Relaxed structures from a DFT study of Sb on Ga's site in Ga2O3 (C2/m)

They can include metastable forms and reference structures, such as a clean host or a free molecule. Learned potentials proposed many of the starting structures, and made any amorphous part.

A periodic cell (Ga67O102Sb), relaxed in HSE06:
170
Lattice="-3.3507 -4.5598 -11.2842 -1.3888 -12.1593 5.641 -10.8679 6.0797 -5.6454" pbc="T T T"
Ga -13.521 -1.509 -15.265
Ga -13.525 1.521 -15.255
O -13.051 -4.545 -13.492
O -13.059 -1.514 -13.494
O -13.072 1.513 -13.485
Ga -10.179 -3.037 -12.949
Ga -10.171 -0.002 -12.943
O -9.194 -4.557 -12.661
O -9.186 -1.523 -12.658
Ga -13.389 -6.051 -12.304
Ga -13.4 -3.031 -12.338
Ga -13.408 -0.004 -12.333
O -11.515 -3.034 -11.653
O -11.505 -6.059 -11.634
O -5.4 -4.561 -11.633
O -11.514 -0.013 -11.646
O -13.576 -7.602 -10.915
O -7.448 -6.077 -10.927
O -13.564 -4.552 -10.919
O -7.444 -3.042 -10.936
O -13.572 -1.521 -10.934
Ga -11.675 -1.524 -10.25
Ga -11.686 -10.634 -10.224
Ga -11.682 -7.603 -10.238
Ga -5.563 -6.073 -10.238
Ga -11.671 -4.56 -10.246
Ga -5.57 -3.043 -10.231
Ga -11.674 1.486 -10.243
O -9.771 -7.598 -9.911
O -3.649 -6.074 -9.907
O -9.768 -4.557 -9.906
O -9.763 -1.52 -9.917
O -9.761 1.508 -9.907
Ga -8.784 -9.116 -9.624
Ga -8.783 -6.079 -9.629
Ga -8.778 -3.04 -9.632
Ga -8.77 -0.007 -9.622
O -12.037 -12.153 -9.069
O -12.028 -9.114 -9.068
O -5.903 -7.587 -9.085
O -12.013 -6.079 -9.093
O -5.914 -4.561 -9.079
O -12.009 -3.041 -9.099
O -5.904 -1.526 -9.08
O -12.023 -0.017 -9.079
O -12.006 3 -9.081
O -8.306 -9.128 -7.855
O -8.343 -6.072 -7.852
O -8.339 -3.052 -7.855
O -8.299 -0.001 -7.852
O -8.335 -12.156 -7.846
Ga -5.434 -10.63 -7.31
Ga -11.559 -9.128 -7.299
Ga -5.43 -7.604 -7.316
Ga -11.548 -6.117 -7.33
Ga -5.447 -4.572 -7.31
Ga -11.55 -3.006 -7.334
Ga -5.435 -1.529 -7.31
Ga -11.559 0.003 -7.307
Ga -11.557 3.032 -7.306
Ga -5.422 -13.641 -7.243
O -4.425 -12.133 -6.988
O -10.571 -10.645 -7.01
O -4.439 -9.116 -7.02
O -10.547 -7.623 -7.022
O -4.45 -6.084 -7.025
O -4.465 -3.056 -7.015
O -10.547 -1.501 -7.027
O -10.564 1.517 -7.017
O -10.552 4.537 -6.984
O -10.631 -4.56 -6.95
Ga -8.664 -13.679 -6.701
Ga -8.661 -10.641 -6.689
Ga -8.645 -7.611 -6.701
Ga -8.682 -4.562 -6.689
Ga -2.555 -3.057 -6.681
Ga -8.647 -1.517 -6.702
Ga -8.655 1.512 -6.69
O -12.94 -6.343 -6.131
O -6.782 -13.682 -5.99
O -6.773 -10.646 -6.011
O -12.903 -9.176 -6.004
O -6.763 -7.615 -6.017
O -6.782 -4.563 -6.014
O -6.768 -1.516 -6.011
O -6.773 1.52 -5.998
O -8.824 -12.164 -5.282
O -8.822 -9.132 -5.281
O -8.791 -6.11 -5.306
O -2.705 -4.577 -5.277
O -8.792 -3.014 -5.308
O -2.721 -1.559 -5.277
O -8.827 0.01 -5.282
O -8.824 3.039 -5.271
Ga -6.948 -12.157 -4.589
Ga -6.941 -9.123 -4.599
Ga -13.055 -7.683 -4.628
Ga -6.927 -6.076 -4.617
Ga -6.923 -3.039 -4.616
Ga -6.954 -0.002 -4.598
Ga -6.946 3.047 -4.586
O -5.045 -15.214 -4.305
O -5.035 -12.16 -4.27
O -5.032 -9.127 -4.278
O -5.037 -6.068 -4.297
O -5.035 -3.046 -4.268
O -11.129 -1.528 -4.256
O -5.054 -0.02 -4.261
O -11.156 1.534 -4.276
O -11.125 -7.593 -4.248
O -10.876 -4.56 -4.086
Ga -4.064 -13.694 -3.997
Ga -4.039 -10.643 -3.98
Ga -10.16 -9.135 -3.975
Ga -4.06 -7.594 -4.012
Ga -4.041 -4.56 -3.981
Ga -4.044 -1.527 -3.978
Ga -10.17 0.017 -3.981
Ga -10.021 -6.144 -3.921
Ga -10.021 -2.975 -3.924
O -7.294 -7.591 -3.45
O -7.307 -4.556 -3.451
O -7.284 -10.638 -3.439
O -7.307 -1.526 -3.444
O -7.28 1.521 -3.438
O -3.652 -13.722 -2.226
O -3.571 -10.637 -2.204
O -9.695 -9.13 -2.2
O -3.653 -7.556 -2.238
O -3.598 -4.548 -2.208
O -3.606 -1.523 -2.202
O -3.583 1.518 -2.225
O -9.642 -6.117 -2.137
O -9.645 -2.999 -2.141
Ga -6.83 -10.636 -1.662
Ga -6.847 -7.583 -1.67
Ga -6.852 -4.546 -1.673
Ga -6.837 -1.514 -1.672
O -5.85 -12.164 -1.393
O -5.858 -9.103 -1.395
O -5.867 -6.061 -1.379
O -11.967 -4.558 -1.422
O -5.855 -3.034 -1.38
Ga -3.948 -12.193 -1.085
Ga -3.954 -9.079 -1.089
Ga -3.953 -6.06 -1.053
Ga -3.933 0.001 -1.058
Ga -10.037 -7.623 -1.013
Ga -10.044 -4.557 -1.042
Ga -3.943 -3.034 -1.047
O -2.076 -8.855 -0.491
O -2.038 -6.022 -0.37
O -2.039 -3.025 -0.37
O -8.158 -7.607 -0.338
O -8.167 -4.551 -0.345
O -4.211 -10.638 0.301
O -4.114 -7.556 0.356
O -10.223 -6.07 0.378
O -4.101 -4.542 0.355
Ga -2.191 -7.514 1.009
Ga -2.201 -4.527 1.03
Sb -2.115 -10.638 1.086
O -6.437 -9.099 1.384
O -6.429 -6.07 1.384
Ga -5.494 -10.64 1.652
Ga -5.434 -7.587 1.663
O -2.526 -6.039 2.197
O -2.591 -12.306 2.287
O -2.595 -8.97 2.282
Ga -2.07 -12.194 4.047

A periodic cell (Ga67O102Sb, charge +1, net moment 1 μB), relaxed in HSE06:
170
Lattice="-3.3507 -4.5598 -11.2842 -1.3888 -12.1593 5.641 -10.8679 6.0797 -5.6454" pbc="T T T"
Ga -13.519 1.518 -15.262
O -13.052 -4.564 -13.496
O -13.07 -1.519 -13.492
O -13.046 1.528 -13.491
Ga -10.171 -3.049 -12.949
Ga -10.171 -0.016 -12.949
O -9.182 -4.567 -12.659
O -9.182 -1.531 -12.657
Ga -13.405 -6.08 -12.34
Ga -13.39 -3.045 -12.34
Ga -13.386 0.006 -12.335
O -11.511 -6.087 -11.652
O -11.514 -3.039 -11.653
O -11.511 -0.001 -11.65
O -5.386 -4.564 -11.645
O -13.573 -7.603 -10.93
O -7.433 -6.082 -10.943
O -13.567 -4.56 -10.936
O -7.438 -3.048 -10.925
O -13.563 -1.518 -10.931
Ga -11.691 -10.656 -10.255
Ga -11.692 -7.599 -10.251
Ga -11.689 -4.544 -10.259
Ga -5.546 -6.08 -10.242
Ga -5.548 -3.049 -10.237
Ga -11.682 -1.514 -10.24
Ga -11.69 1.519 -10.234
O -9.769 -7.601 -9.865
O -3.64 -6.082 -9.908
O -9.781 -4.539 -9.926
O -9.772 -1.512 -9.916
O -9.777 1.516 -9.919
Ga -8.796 -9.147 -9.698
Ga -8.796 -6.054 -9.701
Ga -8.781 -3.026 -9.632
Ga -8.785 0.002 -9.619
O -12.025 -12.166 -9.081
O -12.045 -9.135 -9.113
O -5.906 -7.6 -9.076
O -12.048 -6.064 -9.114
O -5.895 -4.566 -9.081
O -12.028 -3.033 -9.085
O -5.896 -1.53 -9.079
O -12.029 0.003 -9.081
O -12.008 3.046 -9.08
O -8.326 -12.196 -7.854
O -8.303 -9.216 -7.904
O -8.306 -5.983 -7.906
O -8.327 -3.003 -7.855
O -8.319 0.019 -7.85
Ga -5.436 -13.68 -7.305
Ga -5.437 -10.646 -7.307
Ga -11.659 -9.171 -7.337
Ga -5.351 -7.599 -7.332
Ga -11.661 -6.029 -7.338
Ga -5.441 -4.557 -7.307
Ga -11.571 -3.024 -7.31
Ga -5.444 -1.521 -7.305
Ga -11.568 0.008 -7.307
Ga -11.564 3.043 -7.302
O -10.718 -7.599 -7.083
O -4.448 -12.162 -7.016
O -10.582 -10.636 -7.027
O -4.432 -9.136 -7.015
O -4.429 -6.061 -7.014
O -10.588 -4.561 -7.029
O -4.455 -3.039 -7.013
O -10.578 -1.51 -7.019
O -10.575 1.525 -7.018
O -10.573 4.562 -7.025
Ga -8.66 -13.716 -6.69
Ga -8.672 -10.735 -6.674
Sb -8.685 -7.6 -6.71
Ga -8.679 -4.464 -6.676
Ga -2.553 -3.039 -6.682
Ga -8.669 -1.484 -6.69
Ga -8.667 1.528 -6.68
O -6.775 -13.685 -6.003
O -6.779 -10.642 -6.003
O -12.926 -9.129 -5.995
O -6.711 -7.599 -6.013
O -12.929 -6.066 -5.995
O -6.784 -4.559 -6.005
O -6.782 -1.517 -6.005
O -6.779 1.521 -5.998
O -8.829 -12.175 -5.278
O -2.7 -4.559 -5.281
O -8.835 -3.024 -5.281
O -2.705 -1.52 -5.277
O -8.832 0.007 -5.282
O -8.828 3.041 -5.28
O -8.821 -9.19 -5.237
O -8.824 -6.008 -5.239
Ga -6.928 -12.181 -4.59
Ga -13.076 -7.597 -4.596
Ga -6.935 -3.021 -4.598
Ga -6.944 0.006 -4.593
Ga -6.942 3.035 -4.592
Ga -6.897 -9.163 -4.546
Ga -6.902 -6.041 -4.55
O -5.028 -15.204 -4.267
O -5.022 -12.165 -4.267
O -5.007 -9.129 -4.267
O -11.137 -7.596 -4.313
O -5.012 -6.08 -4.269
O -11.169 -4.546 -4.279
O -5.03 -3.04 -4.27
O -11.162 -1.513 -4.274
O -5.035 -0.002 -4.269
O -11.16 1.524 -4.269
Ga -4.037 -13.687 -3.976
Ga -4.021 -10.654 -3.977
Ga -4.022 -7.603 -3.982
Ga -4.032 -4.554 -3.983
Ga -10.179 -3.029 -3.978
Ga -4.046 -1.518 -3.985
Ga -10.173 0.004 -3.981
Ga -10.165 3.04 -3.984
Ga -10.201 -9.13 -3.946
Ga -10.205 -6.059 -3.946
O -7.268 -7.601 -3.457
O -7.271 -10.663 -3.424
O -7.272 -4.537 -3.429
O -7.286 -1.517 -3.441
O -7.288 1.518 -3.435
O -3.576 -13.681 -2.2
O -3.574 -10.647 -2.201
O -9.708 -9.112 -2.195
O -3.58 -7.604 -2.207
O -9.707 -6.076 -2.196
O -3.575 -4.561 -2.212
O -9.711 -3.041 -2.209
O -3.573 -1.525 -2.216
O -3.574 1.503 -2.212
Ga -6.827 -7.598 -1.665
Ga -6.821 -4.551 -1.655
Ga -6.827 -1.521 -1.671
Ga -6.824 -10.644 -1.644
O -5.841 -12.166 -1.368
O -5.838 -9.118 -1.385
O -5.836 -6.077 -1.386
O -11.965 -4.56 -1.379
O -5.833 -3.035 -1.353
Ga -3.919 -6.085 -1.06
Ga -3.913 -3.042 -1.067
Ga -3.917 -0.01 -1.06
Ga -3.942 -12.162 -1.039
Ga -3.926 -9.121 -1.049
Ga -10.059 -7.596 -1.035
Ga -10.058 -4.553 -1.043
O -2.041 -9.116 -0.363
O -8.167 -7.6 -0.368
O -2.039 -6.076 -0.364
O -8.162 -4.555 -0.363
O -2.036 -3.04 -0.359
O -4.085 -4.56 0.34
O -4.1 -10.634 0.362
O -4.092 -7.597 0.356
O -10.224 -6.086 0.356
Ga -2.205 -7.597 1.045
Ga -2.198 -4.563 1.041
Ga -2.217 -10.629 1.052
O -6.423 -9.127 1.367
O -6.43 -6.102 1.356
Ga -5.436 -10.644 1.66
Ga -5.429 -7.615 1.652
O -2.529 -12.16 2.205
O -2.551 -9.113 2.206
O -2.546 -6.076 2.203
Ga -2.086 -12.158 3.983

A periodic cell (Ga67O102Sb, charge +2), relaxed in HSE06:
170
Lattice="-3.3507 -4.5598 -11.2842 -1.3888 -12.1593 5.641 -10.8679 6.0797 -5.6454" pbc="T T T"
Ga -13.525 1.518 -15.264
O -13.057 -4.561 -13.49
O -13.07 -1.518 -13.492
O -13.053 1.526 -13.494
Ga -10.166 -3.046 -12.947
Ga -10.164 -0.015 -12.949
O -9.171 -1.527 -12.659
O -9.184 -4.568 -12.649
Ga -13.408 -6.075 -12.333
Ga -13.383 -3.042 -12.336
Ga -13.382 0.005 -12.337
O -11.502 0.006 -11.652
O -11.511 -6.084 -11.639
O -5.391 -4.569 -11.646
O -11.504 -3.041 -11.646
O -13.578 -7.6 -10.92
O -7.437 -6.088 -10.939
O -13.559 -4.563 -10.927
O -7.435 -3.046 -10.932
O -13.551 -1.518 -10.931
Ga -11.699 -7.597 -10.252
Ga -5.548 -6.083 -10.253
Ga -11.683 -10.647 -10.246
Ga -11.68 -4.551 -10.248
Ga -5.559 -3.056 -10.233
Ga -11.671 -1.518 -10.238
Ga -11.683 1.516 -10.238
O -9.778 -7.601 -9.878
O -3.645 -6.083 -9.906
O -9.765 -4.55 -9.894
O -9.761 -1.512 -9.916
O -9.759 1.523 -9.932
Ga -8.796 -9.129 -9.7
Ga -8.797 -6.073 -9.701
Ga -8.772 -3.026 -9.637
Ga -8.779 0.003 -9.616
O -12.012 -12.158 -9.08
O -12.016 -9.119 -9.088
O -5.92 -7.603 -9.089
O -12.019 -6.078 -9.087
O -5.921 -4.579 -9.075
O -12.015 -3.039 -9.08
O -5.908 -1.534 -9.077
O -12.013 0.001 -9.082
O -12.005 3.039 -9.084
O -8.31 -12.185 -7.865
O -8.364 -9.109 -7.86
O -8.367 -6.089 -7.859
O -8.313 -3.014 -7.858
O -8.312 0.02 -7.849
Ga -5.348 -7.6 -7.361
Ga -5.437 -13.678 -7.306
Ga -5.436 -10.639 -7.309
Ga -11.621 -9.168 -7.32
Ga -11.624 -6.032 -7.319
Ga -5.443 -4.565 -7.307
Ga -11.565 -3.024 -7.305
Ga -5.449 -1.527 -7.302
Ga -11.559 0.008 -7.306
Ga -11.563 3.044 -7.304
O -4.456 -12.154 -7.008
O -10.559 -10.638 -7.021
O -4.437 -9.129 -7.004
O -10.604 -7.599 -7.028
O -4.438 -6.07 -7.005
O -10.567 -4.56 -7.018
O -4.465 -3.048 -7.009
O -10.568 -1.513 -7.015
O -10.568 1.528 -7.021
O -10.569 4.564 -7.029
Ga -8.653 -13.718 -6.703
Ga -8.667 -10.743 -6.689
Sb -8.679 -7.599 -6.654
Ga -8.676 -4.457 -6.684
Ga -2.551 -3.04 -6.692
Ga -8.664 -1.483 -6.691
Ga -8.663 1.53 -6.677
O -6.777 -7.598 -6.076
O -6.781 -13.675 -6.006
O -6.805 -10.596 -6.014
O -12.909 -9.115 -6.008
O -12.913 -6.085 -6.007
O -6.81 -4.604 -6.011
O -6.788 -1.529 -6
O -6.781 1.523 -5.998
O -8.825 -12.151 -5.281
O -8.854 -9.06 -5.282
O -8.858 -6.136 -5.281
O -2.691 -4.556 -5.285
O -8.834 -3.047 -5.275
O -2.71 -1.524 -5.282
O -8.83 0.005 -5.279
O -8.824 3.047 -5.28
Ga -6.941 -12.189 -4.584
Ga -13.096 -7.597 -4.595
Ga -6.946 -3.016 -4.585
Ga -6.948 0.009 -4.587
Ga -6.937 3.038 -4.591
Ga -6.878 -9.169 -4.54
Ga -6.881 -6.036 -4.542
O -5.042 -15.207 -4.268
O -5.038 -12.157 -4.273
O -5.001 -9.124 -4.283
O -11.163 -7.594 -4.308
O -5.003 -6.085 -4.283
O -11.156 -4.55 -4.288
O -5.041 -3.053 -4.273
O -11.163 -1.511 -4.27
O -5.039 -0.006 -4.275
O -11.161 1.525 -4.265
Ga -4.058 -13.685 -3.98
Ga -4.021 -10.655 -3.98
Ga -4.006 -7.605 -3.983
Ga -4.022 -4.555 -3.987
Ga -10.18 -3.027 -3.969
Ga -4.057 -1.526 -3.99
Ga -10.171 0.005 -3.978
Ga -10.163 3.041 -3.985
Ga -10.226 -9.114 -3.931
Ga -10.231 -6.072 -3.93
O -7.247 -7.601 -3.477
O -7.299 -10.651 -3.436
O -7.3 -4.552 -3.436
O -7.292 -1.516 -3.433
O -7.285 1.524 -3.432
O -3.591 -13.682 -2.207
O -3.575 -10.65 -2.206
O -9.694 -9.106 -2.199
O -3.575 -7.607 -2.209
O -9.698 -6.077 -2.197
O -3.577 -4.567 -2.215
O -9.714 -3.038 -2.2
O -3.58 -1.53 -2.221
O -3.572 1.501 -2.22
Ga -6.833 -10.646 -1.65
Ga -6.826 -7.601 -1.669
Ga -6.831 -4.556 -1.655
Ga -6.829 -1.521 -1.663
O -5.849 -12.166 -1.38
O -5.839 -9.123 -1.402
O -5.84 -6.078 -1.392
O -11.966 -4.559 -1.381
O -5.84 -3.042 -1.362
Ga -3.923 -9.127 -1.054
Ga -3.919 -6.089 -1.063
Ga -3.917 -3.046 -1.073
Ga -3.919 -0.012 -1.067
Ga -3.943 -12.164 -1.049
Ga -10.055 -7.593 -1.025
Ga -10.062 -4.552 -1.036
O -2.035 -9.124 -0.364
O -8.16 -7.594 -0.367
O -2.035 -6.077 -0.363
O -8.165 -4.557 -0.355
O -2.038 -3.042 -0.366
O -4.088 -7.601 0.347
O -4.087 -4.562 0.344
O -4.094 -10.644 0.353
O -10.22 -6.079 0.363
Ga -2.215 -10.629 1.048
Ga -2.205 -7.595 1.046
Ga -2.195 -4.566 1.029
O -6.416 -9.128 1.36
O -6.414 -6.091 1.381
Ga -5.423 -7.617 1.641
Ga -5.434 -10.651 1.651
O -2.529 -12.155 2.202
O -2.545 -9.114 2.203
O -2.565 -6.069 2.207
Ga -2.089 -12.157 3.983

A periodic cell (Ga67O102Sb, charge +2), relaxed in HSE06:
170
Lattice="-3.3507 -4.5598 -11.2842 -1.3888 -12.1593 5.641 -10.8679 6.0797 -5.6454" pbc="T T T"
Ga -13.525 1.518 -15.265
O -13.057 -4.561 -13.491
O -13.07 -1.518 -13.493
O -13.054 1.527 -13.494
Ga -10.166 -3.045 -12.948
Ga -10.164 -0.015 -12.949
O -9.184 -4.568 -12.65
O -9.171 -1.527 -12.66
Ga -13.408 -6.075 -12.334
Ga -13.383 -3.042 -12.337
Ga -13.382 0.006 -12.338
O -11.502 0.006 -11.653
O -11.512 -6.084 -11.64
O -5.391 -4.568 -11.647
O -11.504 -3.041 -11.647
O -13.578 -7.6 -10.921
O -7.437 -6.088 -10.94
O -13.559 -4.563 -10.928
O -7.435 -3.045 -10.933
O -13.551 -1.518 -10.931
Ga -11.699 -7.597 -10.253
Ga -5.548 -6.083 -10.254
Ga -11.683 -10.647 -10.247
Ga -11.68 -4.55 -10.249
Ga -5.559 -3.055 -10.234
Ga -11.671 -1.518 -10.239
Ga -11.683 1.516 -10.238
O -9.778 -7.6 -9.879
O -3.645 -6.083 -9.907
O -9.765 -4.55 -9.894
O -9.761 -1.512 -9.917
O -9.759 1.523 -9.933
Ga -8.796 -9.128 -9.701
Ga -8.797 -6.073 -9.701
Ga -8.772 -3.026 -9.638
Ga -8.779 0.004 -9.617
O -12.012 -12.157 -9.081
O -12.016 -9.119 -9.089
O -5.92 -7.603 -9.089
O -12.019 -6.078 -9.088
O -5.922 -4.578 -9.076
O -12.015 -3.039 -9.081
O -5.908 -1.533 -9.078
O -12.014 0.002 -9.083
O -12.005 3.04 -9.085
O -8.31 -12.185 -7.866
O -8.364 -9.109 -7.861
O -8.367 -6.089 -7.86
O -8.313 -3.014 -7.859
O -8.312 0.02 -7.85
Ga -5.348 -7.6 -7.362
Ga -5.437 -13.677 -7.307
Ga -5.436 -10.639 -7.31
Ga -11.621 -9.167 -7.321
Ga -11.624 -6.031 -7.319
Ga -5.443 -4.564 -7.308
Ga -11.565 -3.024 -7.306
Ga -5.449 -1.526 -7.303
Ga -11.559 0.008 -7.306
Ga -11.563 3.044 -7.305
O -4.457 -12.154 -7.009
O -10.559 -10.637 -7.022
O -4.438 -9.128 -7.004
O -10.604 -7.599 -7.029
O -4.438 -6.07 -7.005
O -10.567 -4.559 -7.018
O -4.465 -3.047 -7.009
O -10.568 -1.513 -7.016
O -10.568 1.528 -7.022
O -10.57 4.564 -7.03
Ga -8.653 -13.718 -6.704
Ga -8.667 -10.742 -6.69
Sb -8.679 -7.599 -6.655
Ga -8.676 -4.456 -6.685
Ga -2.551 -3.04 -6.692
Ga -8.664 -1.482 -6.692
Ga -8.664 1.53 -6.678
O -6.777 -7.597 -6.076
O -6.781 -13.675 -6.006
O -6.805 -10.595 -6.015
O -12.909 -9.115 -6.009
O -12.913 -6.084 -6.008
O -6.81 -4.603 -6.012
O -6.788 -1.529 -6.001
O -6.781 1.523 -5.999
O -8.825 -12.15 -5.282
O -8.854 -9.06 -5.283
O -8.858 -6.135 -5.282
O -2.691 -4.555 -5.286
O -8.834 -3.047 -5.276
O -2.71 -1.524 -5.283
O -8.831 0.005 -5.28
O -8.825 3.047 -5.281
Ga -6.941 -12.188 -4.585
Ga -13.096 -7.597 -4.596
Ga -6.946 -3.016 -4.586
Ga -6.948 0.009 -4.588
Ga -6.937 3.038 -4.591
Ga -6.878 -9.169 -4.541
Ga -6.881 -6.036 -4.543
O -5.042 -15.206 -4.269
O -5.039 -12.156 -4.274
O -5.001 -9.124 -4.284
O -11.163 -7.594 -4.309
O -5.003 -6.085 -4.284
O -11.156 -4.55 -4.289
O -5.041 -3.053 -4.273
O -11.163 -1.511 -4.27
O -5.039 -0.006 -4.275
O -11.161 1.525 -4.266
Ga -4.058 -13.685 -3.981
Ga -4.021 -10.655 -3.981
Ga -4.006 -7.604 -3.983
Ga -4.023 -4.555 -3.988
Ga -10.181 -3.027 -3.969
Ga -4.057 -1.526 -3.99
Ga -10.171 0.006 -3.979
Ga -10.163 3.041 -3.986
Ga -10.226 -9.113 -3.932
Ga -10.231 -6.071 -3.931
O -7.247 -7.601 -3.477
O -7.299 -10.651 -3.437
O -7.3 -4.552 -3.437
O -7.293 -1.515 -3.434
O -7.285 1.524 -3.433
O -3.591 -13.682 -2.208
O -3.575 -10.65 -2.207
O -9.694 -9.106 -2.2
O -3.575 -7.607 -2.21
O -9.698 -6.076 -2.198
O -3.577 -4.566 -2.215
O -9.714 -3.038 -2.201
O -3.58 -1.53 -2.221
O -3.572 1.501 -2.22
Ga -6.834 -10.646 -1.651
Ga -6.826 -7.601 -1.669
Ga -6.831 -4.555 -1.656
Ga -6.829 -1.521 -1.664
O -5.849 -12.166 -1.381
O -5.839 -9.123 -1.403
O -5.84 -6.078 -1.393
O -11.966 -4.559 -1.382
O -5.84 -3.041 -1.363
Ga -3.923 -9.126 -1.055
Ga -3.92 -6.089 -1.064
Ga -3.918 -3.046 -1.073
Ga -3.92 -0.012 -1.068
Ga -3.943 -12.164 -1.05
Ga -10.055 -7.593 -1.025
Ga -10.062 -4.552 -1.036
O -2.035 -9.124 -0.365
O -8.16 -7.594 -0.368
O -2.035 -6.077 -0.364
O -8.165 -4.557 -0.355
O -2.038 -3.041 -0.367
O -4.088 -7.601 0.346
O -4.088 -4.562 0.343
O -4.094 -10.644 0.352
O -10.22 -6.078 0.362
Ga -2.215 -10.628 1.047
Ga -2.205 -7.595 1.045
Ga -2.195 -4.565 1.028
O -6.416 -9.128 1.36
O -6.414 -6.091 1.38
Ga -5.434 -10.65 1.65
Ga -5.423 -7.617 1.64
O -2.529 -12.155 2.201
O -2.545 -9.113 2.202
O -2.565 -6.069 2.206
Ga -2.089 -12.157 3.982

A periodic cell (Ga67O102Sb, charge +1, net moment 1 μB), relaxed in HSE06:
170
Lattice="-3.3507 -4.5598 -11.2842 -1.3888 -12.1593 5.641 -10.8679 6.0797 -5.6454" pbc="T T T"
Ga -13.525 -1.51 -15.268
Ga -13.519 1.522 -15.262
O -13.06 -4.552 -13.495
O -13.058 -1.518 -13.498
O -13.06 1.517 -13.492
Ga -10.172 -0.003 -12.951
Ga -10.181 -3.039 -12.948
O -9.188 -4.557 -12.664
O -9.186 -1.524 -12.664
Ga -13.394 -6.062 -12.321
Ga -13.403 -3.034 -12.341
Ga -13.401 -0.005 -12.34
O -11.518 -3.04 -11.653
O -11.513 -0.006 -11.651
O -11.51 -6.072 -11.647
O -5.396 -4.557 -11.629
O -13.572 -7.603 -10.928
O -7.442 -6.075 -10.926
O -13.568 -4.558 -10.923
O -7.442 -3.039 -10.929
O -13.566 -1.52 -10.935
Ga -11.676 -4.563 -10.257
Ga -11.678 -1.527 -10.253
Ga -11.681 -10.639 -10.236
Ga -11.676 -7.605 -10.249
Ga -5.56 -6.069 -10.227
Ga -5.565 -3.037 -10.221
Ga -11.676 1.485 -10.242
O -9.769 -7.599 -9.912
O -3.646 -6.071 -9.913
O -9.772 -4.561 -9.907
O -9.77 -1.524 -9.915
O -9.768 1.511 -9.914
Ga -8.781 -9.118 -9.625
Ga -8.78 -6.08 -9.63
Ga -8.781 -3.042 -9.631
Ga -8.778 -0.007 -9.625
O -12.033 -12.154 -9.079
O -12.023 -9.118 -9.083
O -5.903 -7.582 -9.076
O -12.027 -6.082 -9.096
O -5.905 -4.554 -9.071
O -12.026 -3.047 -9.096
O -5.903 -1.518 -9.075
O -12.027 -0.019 -9.083
O -12.019 3.003 -9.078
O -8.316 -9.125 -7.852
O -8.337 -6.079 -7.851
O -8.337 -3.045 -7.853
O -8.317 -0.002 -7.851
O -8.321 -12.162 -7.849
Ga -5.437 -10.623 -7.299
Ga -11.555 -9.129 -7.314
Ga -5.43 -7.594 -7.306
Ga -11.53 -6.1 -7.346
Ga -5.432 -4.561 -7.303
Ga -11.533 -3.029 -7.346
Ga -5.446 -1.525 -7.304
Ga -11.561 -0.001 -7.313
Ga -11.564 3.027 -7.301
Ga -5.421 -13.651 -7.232
O -4.436 -12.137 -7.002
O -10.572 -10.646 -7.017
O -4.443 -9.111 -7.013
O -10.565 -7.613 -7.013
O -4.442 -6.077 -7.018
O -10.597 -4.563 -6.978
O -4.448 -3.039 -7.018
O -10.569 -1.515 -7.013
O -10.574 1.513 -7.016
O -10.564 4.54 -7.006
Ga -8.668 -13.675 -6.687
Ga -8.661 -10.642 -6.691
Ga -8.649 -7.609 -6.698
Ga -8.658 -4.562 -6.695
Ga -2.542 -3.058 -6.69
Ga -8.655 -1.518 -6.699
Ga -8.664 1.515 -6.693
O -12.91 -6.151 -6.053
O -6.781 -13.679 -5.986
O -6.775 -10.641 -6.003
O -12.899 -9.135 -6.011
O -6.767 -7.605 -6.008
O -6.773 -4.559 -6.01
O -6.777 -1.52 -6.006
O -6.782 1.519 -6.002
O -8.828 -12.162 -5.283
O -8.826 -9.123 -5.283
O -8.805 -6.092 -5.296
O -2.695 -4.562 -5.283
O -8.808 -3.029 -5.297
O -2.694 -1.52 -5.282
O -8.835 0.002 -5.282
O -8.832 3.04 -5.28
Ga -6.947 -12.154 -4.586
Ga -6.941 -9.117 -4.598
Ga -13.055 -7.694 -4.615
Ga -6.924 -6.077 -4.608
Ga -6.925 -3.04 -4.605
Ga -6.96 -0.005 -4.597
Ga -6.956 3.045 -4.592
O -5.034 -15.203 -4.294
O -5.03 -12.161 -4.26
O -5.028 -9.12 -4.261
O -11.146 -7.598 -4.262
O -5.025 -6.072 -4.278
O -5.022 -3.04 -4.274
O -11.152 -1.523 -4.264
O -5.048 -0.018 -4.273
O -11.164 1.532 -4.276
O -11.016 -4.56 -4.208
Ga -4.045 -13.687 -3.992
Ga -4.039 -10.64 -3.981
Ga -10.163 -9.134 -3.982
Ga -4.042 -7.594 -4.002
Ga -10.073 -6.13 -3.954
Ga -4.033 -4.558 -3.983
Ga -10.075 -2.988 -3.955
Ga -4.037 -1.522 -3.98
Ga -10.174 0.016 -3.983
O -7.287 -10.635 -3.439
O -7.292 -7.591 -3.446
O -7.29 -4.558 -3.446
O -7.299 -1.528 -3.442
O -7.275 1.519 -3.44
O -3.594 -13.701 -2.217
O -3.598 -10.638 -2.189
O -9.706 -9.125 -2.207
O -3.596 -7.575 -2.222
O -9.686 -6.095 -2.177
O -3.581 -4.55 -2.208
O -9.689 -3.024 -2.178
O -3.583 -1.513 -2.207
O -3.572 1.521 -2.212
Ga -6.844 -10.635 -1.664
Ga -6.845 -7.585 -1.669
Ga -6.829 -4.552 -1.671
Ga -6.826 -1.517 -1.671
O -5.854 -12.159 -1.377
O -5.859 -9.109 -1.379
O -5.845 -6.073 -1.379
O -11.965 -4.558 -1.427
O -5.838 -3.035 -1.38
Ga -3.965 -12.197 -1.097
Ga -3.969 -9.075 -1.1
Ga -3.938 -6.057 -1.056
Ga -3.93 -3.03 -1.051
Ga -10.045 -7.614 -1.033
Ga -10.042 -4.56 -1.04
Ga -3.931 0.001 -1.045
O -2.045 -9.049 -0.409
O -8.168 -7.599 -0.355
O -2.037 -6.064 -0.368
O -8.161 -4.556 -0.361
O -2.04 -3.031 -0.362
O -4.155 -10.639 0.367
O -4.087 -7.597 0.357
O -10.223 -6.071 0.36
O -4.091 -4.554 0.357
Ga -2.194 -7.503 1.028
Ga -2.206 -4.523 1.044
Sb -2.182 -10.639 1.064
O -6.435 -9.102 1.368
O -6.418 -6.077 1.37
Ga -5.515 -10.639 1.686
Ga -5.43 -7.592 1.661
O -2.541 -6.042 2.208
O -2.56 -12.255 2.259
O -2.563 -9.022 2.258
Ga -2.07 -12.184 4.055
